Within PET-OMat-S (machine-learned potential), MoRhRuW [P4mm] (superlattice, 1/1 stacking) is found to have an atomic volume of 14.9 A^3/atom. SrMgNiPdSi2 [P2/c] (2 + 2 superlattice) was studied in DFT (PBEsol), where its atomic volume equals 18.1 A^3/atom. Within DFT (PBEsol), monoclinic Cu2GeS3 is found to have an atomic volume of 17.9 A^3/atom. Within HSE06 hybrid DFT, AgAsGa3PSe2 [Pm] (superlattice, 2/2 stacking) is found to have an atomic volume of 23.3 A^3/atom. CoPdPt6Si4 [Pm] was studied in PET-OMat-S (machine-learned potential), where its atomic volume equals 14.6 A^3/atom. Within DFT-LDA, AgAuLi4Sb2 [P-4m2] (superlattice, 2/2 stacking) is found to have an atomic volume of 17.0 A^3/atom. AgCo2Rh2Ru [Pm] (superlattice, 2/2 stacking) was studied in PET-OMat-S (machine-learned potential), where its atomic volume equals 13.8 A^3/atom. ordered ZnSe0.5S0.5 [P-4m2] (superlattice, 2/2 stacking) was studied in PET-OMat-S (machine-learned potential), where its atomic volume equals 21.9 A^3/atom. ordered Ga0.5Al0.25In0.25Se0.5S0.5 [P3m1] (superlattice, 1/1 stacking) was studied in rev-vdW-DF2, where its atomic volume equals 24.5 A^3/atom. N2TiV [R-3m] (superlattice, 1/1 stacking) was studied in r2SCAN meta-GGA, where its atomic volume equals 9.1 A^3/atom. Within DFT (PBEsol), TaZrInGa [P4mm] is found to have an atomic volume of 18.5 A^3/atom. Within MACE-MPA-0+D3(BJ) (machine-learned potential), SnGeSe4 [I-4] (1 + 1 superlattice) is found to have an atomic volume of 28.0 A^3/atom.